Calculated properties

PdPtSi [F-43m]
functional: revTPSS
average volume per atom: 15.1 A^3/atom

Li2AlRhO4 [P2/m]
functional: HSE06 hybrid DFT
average volume per atom: 8.7 A^3/atom

Mg2YPd2 [I4/mmm]
functional: HSE06 hybrid DFT
average volume per atom: 20.3 A^3/atom

In3AlAsSb3 [R3m]
functional: MACE-MPA-0 (machine-learned potential)
average volume per atom: 32.9 A^3/atom

IrGe2 [Pnnm]
functional: HSE12s
average volume per atom: 16.9 A^3/atom

TaWN2 [P-6]
functional: DFT (PBEsol)
average volume per atom: 11.0 A^3/atom

Li3MgSc4Pt4 [P-1]
functional: r2SCAN meta-GGA
average volume per atom: 17.4 A^3/atom

La3Zn3Si2Ge [R32]
functional: DFT-LDA
average volume per atom: 21.5 A^3/atom

Cu2SiS3 [Cmc21], -1% uniaxial strain along [100]
functional: r2SCAN+rVV10
average volume per atom: 17.2 A^3/atom

In2PbBr2I2 [C2/m]
functional: CHGNet 0.3.0 (machine-learned potential)
average volume per atom: 39.7 A^3/atom

BaSr2V2O8 [R3m]
functional: revTPSS
average volume per atom: 14.9 A^3/atom

MgScGaO4 [Imma]
functional: DFT (PBEsol)
average volume per atom: 10.9 A^3/atom

yttrium pentaphosphide [P21/m], uniaxial strain ε = -1.6% along [010]
functional: HSE06 hybrid DFT
average volume per atom: 20.1 A^3/atom

Fr2NaGaCl5F [I4mm]
functional: r2SCAN meta-GGA
average volume per atom: 26.9 A^3/atom

K2ThCu2S4 [C2/m], at 4.5 GPa
functional: DFT (PBEsol)
average volume per atom: 20.5 A^3/atom

SrMgPtGe2 [I-4m2], under biaxial strain of +0.75% in the (001) plane
functional: HSE12
average volume per atom: 20.6 A^3/atom

PdPtSi2 [Pmc21]
functional: BEEF-vdW
average volume per atom: 15.4 A^3/atom

zinc orthostannate [Cmmm]
functional: DFT (PBEsol)
average volume per atom: 11.8 A^3/atom

Ag3VSe4 [P-43m]
functional: DFT (PBEsol)
average volume per atom: 27.5 A^3/atom

Ag8Al [I4/mmm], -1.5% biaxial strain in the (110) plane
functional: GFN1-xTB (tight binding)
average volume per atom: 18.4 A^3/atom

Na4Cu2PSb [Amm2]
functional: HSE12s
average volume per atom: 22.4 A^3/atom

YGa3Al2 [P-3m1]
functional: r2SCAN-L
average volume per atom: 18.5 A^3/atom

Sr2Fe2MnCoSi4 [C222]
functional: SevenNet-0 (machine-learned potential)
average volume per atom: 17.2 A^3/atom

ordered AlSe0.75S0.25 [Cm]
functional: r2SCAN+D3(BJ)
average volume per atom: 24.1 A^3/atom

Sr2PdPtO6 [P312]
functional: rMS-RPBEl
average volume per atom: 15.9 A^3/atom

MgHgZn3S3Te2 [Cm]
functional: DFT (PBEsol)
average volume per atom: 24.3 A^3/atom

Zr2NbC2 [C2/c]
functional: PET-OMat-S (machine-learned potential)
average volume per atom: 14.9 A^3/atom

NbLiCu4 [F-43m]
functional: MS1
average volume per atom: 12.9 A^3/atom

SrLiO2 [P4/mmm]
functional: r2SCAN-L
average volume per atom: 13.2 A^3/atom

Zr4TiZn [P4/mmm]
functional: MACE-MPA-0 (machine-learned potential)
remark: doubtful: it relaxed to a cell whose proportions differ from the given one's by over 8%
average volume per atom: 20.8 A^3/atom

CuAl6 [C2/m]
functional: DFT (PBEsol)
average volume per atom: 15.4 A^3/atom

In2Al3PAs4 [I-4m2]
functional: r2SCAN meta-GGA
average volume per atom: 24.4 A^3/atom